Simulation summary

formula	system	method	remark	result
GaN(0001), with three Cl for every four top Ga atoms	one impact of a neutral 35 eV Ar atom, incident along the normal, aimed at a point 0.1 Å from the highest atom, which is Cl, on a line that passes 0.13 Å from Cl 2.1 Å above the top and 0.40 Å from Ga at the top, slab at 0 K, depths below the host's highest atom, negative above it	r²SCAN molecular dynamics	one trajectory, not a mean	distance of the incident particle from the nearest target atom 1 fs into the simulation 3.67 Å; distance of the incident particle from the nearest target atom 6 fs into the simulation 3.02 Å; distance of the incident particle from the nearest target atom 11 fs into the simulation 2.38 Å; distance of the incident particle from the nearest target atom 16.3 fs into the simulation 1.78 Å; distance of the incident particle from the nearest target atom 21.5 fs into the simulation 1.48 Å; distance of the incident particle from the nearest target atom 26.1 fs into the simulation 1.67 Å
initially bare Si(100), with buckled dimers (p(2×2)), after adding 13.5 F per nm²	one impact of a neutral 25 eV H atom, incident along the normal, aimed at a point 0.1 Å from the highest Si atom, on a line that passes 1.30 Å from F 0.8 Å above the top and 1.50 Å from F 0.6 Å above the top, slab at 0 K, depths below the host's highest atom, negative above it	r²SCAN molecular dynamics	the pseudopotentials make the closest collision's repulsion too low; one trajectory, not a mean	distance of the incident particle from the nearest target atom 0.1 fs into the simulation 2.86 Å; distance of the incident particle from the nearest target atom 1 fs into the simulation 2.32 Å; distance of the incident particle from the nearest target atom 2 fs into the simulation 1.83 Å; distance of the incident particle from the nearest target atom 2.9 fs into the simulation 1.45 Å; distance of the incident particle from the nearest target atom 4 fs into the simulation 0.81 Å; distance of the incident particle from the nearest target atom 4.5 fs into the simulation 0.70 Å
TiN(111), with a full layer of NH in the places of the next N	one impact of a neutral 25 eV Ar atom, incident along the normal, on a line that passes 1.44 Å from H 1.0 Å above the top and 1.54 Å from H 1.0 Å above the top, slab at 0 K, depths below the host's highest atom, negative above it	r²SCAN molecular dynamics	one trajectory, not a mean	distance of the incident particle from the nearest target atom 1.2 fs into the simulation 2.99 Å; distance of the incident particle from the nearest target atom 7.1 fs into the simulation 2.45 Å; distance of the incident particle from the nearest target atom 13 fs into the simulation 2.00 Å; distance of the incident particle from the nearest target atom 19 fs into the simulation 1.85 Å; distance of the incident particle from the nearest target atom 26.6 fs into the simulation 1.94 Å; distance of the incident particle from the nearest target atom 36.8 fs into the simulation 1.74 Å